DFT results

According to AM05, Zr2VWCo2Si4 in C222 (remark: doubtful: it includes the strain energy of another functional's geometry) has a ZrWCoSi₂–ZrVCoSi₂ mixing energy (I4̄m2 endmembers as reference) of -1.058 meV/atom.